| Compound | System | Functional | Remark | Outward kinetic energy of the emitted fluorine atom far from the surface, estimated for a recoil of 6.702 eV [eV] | Outward kinetic energy of the emitted fluorine atom far from the surface, estimated for a recoil of 8.368 eV [eV] |
|---|---|---|---|---|---|
| hydrogen-terminated silicon (111) surface (one H per topmost atom) after replacing 5.2 hydrogen atoms per square nanometer with fluorine | recoil ejection of F from the surface, F knocked outward at 0° to the surface normal, no atom higher, 1 F-Si bond to the substrate, 1.15 nm² supercell at 0 K | r2SCAN molecular dynamics | not checked against measurements | 0.15 | 2.10 |